Simulation summary

methylated amorphous SiO$_{2}$ with 2.8 Si-CH$_{3}$/nm² and 1.4 OH/nm² (model of SiOCH), inhibitor layer of methanesulfonic acid (bound by MeSO3H + OH* → CH3SO3* + H2O), 1.45 nm² periodic slab model; ωB97M-V//r2SCAN+rVV10 (remark: r2SCAN+rVV10 missed its lab check on layers' densities and losses; another form might fill its gaps; one patch of a glass that a learned potential made; the slab may have a lower form); saturation coverage, until sites run out or further molecules gain over 0.5 eV less than the first: 0.7 molecules per nm²
low-density non-crystalline InGaZnO$_{4}$ (mass density 5.24 g/cm³), Zn atom (bonded to 4 O at 1.92 to 2.06 Å), quenched structure 4, no defects; r²SCAN (remark: such values missed their lab check; a learned potential made the glass); ⁶⁷Zn C_Q: 26.2 MHz; quadrupolar asymmetry: 0.34
a free-standing (110) film of 3 cation layers cut from cubic (Fm-3m) HfO2, bare, held to its symmetry; HSE06 on r2SCAN+rVV10 geometries (remark: not checked against measurements; keeps its phase only while its symmetry is held; the k-mesh can miss a band edge); E$_{vac}$ − E$_{VBM}$ averaged over both surfaces: 5.04 eV; electron affinity averaged over both surfaces: 1.52 eV; theoretical band gap (counting any surface states): 3.52 eV
CH$_{2}$CHCHCH$_{2}$O(ads) → CH$_{2}$CHCHCH$_{2}$(ads) + O(ads) on the Ru(0001) surface; optB88-vdW//rev-vdW-DF2 (remark: the same calculation in rev-vdW-DF2 missed its lab check); E$_{a}$ from the adsorbed reactant: 0.66 eV
gaseous CH3CF3, name: 1,1,1-trifluoroethane; PBE0-D3(BJ)//ωB97X-D3(BJ); vertical ionisation energy (VIE): 13.47 eV; IE_ad: 12.13 eV
(2×1)-reconstructed Si$_{0.5}$Ge$_{0.5}$(100) with each dimer atom capped by a single H, reacted AlMe2(OiPr) (inserted into a surface Ge-Si bond), θ = 0.82 nm⁻²; r2SCAN on r2SCAN+rVV10 geometries (remark: one random arrangement of the alloy; other products may be lower); adsorbate-induced VL shift vs. the surface before adsorption: -0.35 eV
AlN(0001) with three NH$_{2}$ and one NH$_{3}$ per four surface Al atoms, tricarbonyl(2,3-dimethylbutadiene)ruthenium adsorbed, 1.00 nm² periodic slab model; r2SCAN+rVV10 (remark: the polar slab has an unscreened field); closest O···H contact, O of the molecule to H of the surface: 2.50 Å; net Bader charge of the adsorbed molecule: -0.03 e
elemental silicon, $\mathrm{Sb_{Si}}$–$\mathrm{N_{i}}$ center, M$_{tot}$ = 0 μ_B at q = +2, M$_{tot}$ = 1 μ_B at q = +1; HISS (remark: such values missed their lab check); relaxation energy in charge state +2, from the equilibrium geometry of charge state +1: 0.19 eV; S (q = +2, from the q = +1 geometry): 8.1; ħΩ (charge +2, +2/+1 configuration coordinate): 23 meV; relaxation energy in charge state +1, from the equilibrium geometry of charge state +2: 0.12 eV; S (q = +1, from the q = +2 geometry): 4.9; ħΩ (charge +1, +2/+1 configuration coordinate): 25 meV
wurtzite AlN with Sc on 16.7% of the cation sites, (0001) film at -2% biaxial strain, one quasi-random Al40Sc8N48 cell, lowest unconstrained path found for polarization reversal in 48 formula units; r²SCAN (remark: not checked against measurements); polarisation switching barrier: 81.8 meV per formula unit
the reaction CH3C(O)2CHC(CH3)O* → acac* + O* on Mo(111), acac: acetylacetonate; non-spin-polarized r2SCAN+rVV10//rev-vdW-DF2 in VASP (remark: the same calculation in rev-vdW-DF2 missed its lab check; these minima needn't be the lowest); forward reaction barrier relative to the local minimum directly before the TS: 0.211 eV; intrinsic reverse barrier from the local minimum adjoining the transition state on the product side: 0.189 eV